With r²SCAN, we obtain for Y2FeCu intermetallic in Amm2 a total magnetic moment per atom of 0.00 μB per atom. Calculations on the scandium palladium sulfide ScPd5S in P4/mmm with r²SCAN yield an interband ε_2 at 3 eV of 14 and an interband ε_2 at 5 eV of 8.2. Calculations on C10H9Mo2N3O8 in P-1 with r2SCAN+rVV10 yield an electron effective mass at 2° from the a axis of 1.9 m0 and an effective electron mass along a direction 11° from [010] of 47 m0. With r²SCAN, we obtain for LaYRhIr intermetallic in F-43m a σ_abs/V for a small spherical nanoparticle in water at λ = 400–700 nm of 17 μm²/μm³ and a σ_abs/V for a small spherical nanoparticle in water at λ = 700–1350 nm of 5.8 μm²/μm³. With r²SCAN, we obtain for the strontium palladium platinum oxide SrPdPt2O6 in Cmmm an electron mass parallel to the c-axis of 1.9 m0, a conduction-band effective mass along a of 2.2 m0 and an electron effective mass along b of 3.5 m0. Calculations on the rubidium zinc nickel fluoride Rb3ZnNi2F9 in P-3m1 with r2SCAN+U yield an average spin moment per Ni atom including induced moments of 2 μB. Calculations on PbSiSe3 in C2/m with r2SCAN+rVV10 yield a m*_DOS,h of 3.0 m0, an effective valence band density of states (300 K) of 1.3e+20 cm⁻³ and an energy separation ΔE to the next valence band of 0.01 eV. Calculations on C11H13ClN2O5S in P-1 with r2SCAN+rVV10 yield a principal component of the electric field gradient at the sulfur site of 2.77 ×10²¹ V/m², an asymmetry parameter η of the S EFG tensor of 0.27, a magnitude of e²qQ/h at the S site of 4.64 MHz, a highest-frequency S NQR line of 2.35 MHz, a principal component of the electric field gradient at the chlorine site of 35.0 ×10²¹ V/m² and an asymmetry parameter η of the Cl EFG tensor of 0.06. With r²SCAN, we obtain for the scandium gallium sulfide Sc5GaS4 in I4/m a magnitude of e²qQ/h at the S site of 1.07 MHz and a highest-frequency S NQR line of 0.577 MHz. With r²SCAN, we obtain for MnNiCuZn in F-43m a local magnetic moment on Mn of 3.74 μB, a local magnetic moment on Ni of 0.47 μB, a local magnetic moment on Cu of 0.09 μB and a local magnetic moment on Zn of -0.04 μB. With r2SCAN+U, we obtain for the lithium cerium molybdenum fluoride Li2CeMoF8 in P-1 an average net Bader charge per Li atom of 0.92 e, an average net Bader charge per Ce atom of 2.37 e, an average net Bader charge per Mo atom of 2.18 e and an average net Bader charge per F atom of -0.80 e. Calculations on the palladium gold antimonide PdAu14Sb in Amm2 with r²SCAN yield a Pd 4d PDOS at E_F (states/eV/Pd atom) of 0.37, an Au 5d PDOS at E_F (states/eV/Au atom) of 0.097, a Sb 5s PDOS at E_F (states/eV/Sb atom) of 0.087 and a Sb 5p PDOS at E_F (states/eV/Sb atom) of 0.64. With r²SCAN, we obtain for YPdPtSn in F-43m a bare intraband plasma frequency ħω_p of 5.15 eV, an energy of the lowest-lying plasmon of 13.35 eV, a negative of the ratio of the real to the imaginary part of the permittivity at 633 nm of 1.1, a solar absorptance α_s (opaque) of 39 %, a luminous transmittance of a 10 nm thick film of 49 % and an average interband ε₂ between 800 and 2500 nm of 32. Calculations on Ta2NiAl3 intermetallic in R-3m with r²SCAN yield an average interband ε₂ between 800 and 2500 nm of 31. Calculations on Ti8PdCu3 intermetallic in P4/mmm with r²SCAN yield a bare intraband plasma frequency ħω_p of 3.00 eV, a smallest principal Drude plasma energy ħω_p of 1.99 eV, an energy of the lowest-lying plasmon of 14.50 eV, a negative of the ratio of the real to the imaginary part of the permittivity at 633 nm of 0.10, a solar absorptance α_s (opaque) of 40 % and a luminous transmittance of a 10 nm thick film of 16 %. Calculations on Ba2TiO3(TeO3) in R3 with r2SCAN shifted to the HSE06 gap yield a long-wavelength limit of the optical refractive index n_∞ of 2.17, an ε_∞ of 4.70, a 589 nm refractive index of 2.25, a Δn (long-wavelength limit) of 0.123, a birefringence value (Δn) at λ = 589 nm of 0.145 and a V-number of 20. Calculations on Ni2Ga2Al intermetallic in P-3m1 with r²SCAN yield a K_0 of 145 GPa. With r²SCAN, we obtain for Ca2Ir2Sn3 intermetallic in C2/m a principal component of the electric field gradient at the calcium site of -3.50 ×10²¹ V/m², an asymmetry parameter η of the Ca EFG tensor of 0.36, a magnitude of e²qQ/h at the Ca site of 3.45 MHz and a highest-frequency Ca NQR line of 0.730 MHz. Calculations on IrPd3Al4 intermetallic in R3 with r²SCAN yield a worst-axis ρ_0λ of 17.4 ×10⁻¹⁶ Ω m². With r2SCAN+rVV10, we obtain for the thallium cadmium protactinium bromide TlCdPaBr6 in P-31c a principal component of the electric field gradient at the thallium site of 5.05 ×10²¹ V/m², an asymmetry parameter η of the Tl EFG tensor of 0.00, a principal component of the electric field gradient at the cadmium site of 1.81 ×10²¹ V/m², an asymmetry parameter η of the Cd EFG tensor of 0.00, a principal component of the electric field gradient at the bromine site of 12.8 ×10²¹ V/m² and an asymmetry parameter η of the Br EFG tensor of 0.82. Calculations on the potassium silver hafnium fluoride KAg2HfF8 in P-1 with r²SCAN yield a calculated band gap of 0.56 eV. With r²SCAN, we obtain for Ti2AuGa intermetallic in Cmmm a DOS(E_F) of 0.53 per eV per atom. Calculations on Sc6Au5Ga in Cmmm with r²SCAN yield a principal component of the electric field gradient at the gallium site of 1.57 ×10²¹ V/m², an asymmetry parameter η of the Ga EFG tensor of 0.09, a magnitude of e²qQ/h at the Ga site of 6.48 MHz and a highest-frequency Ga NQR line of 3.24 MHz. With r2SCAN+U, we obtain for the titanium niobium oxide TiNbO4 in Cm an energy above the ground-state hull of 24 meV/atom and a mass density of 5.05 g/cm³.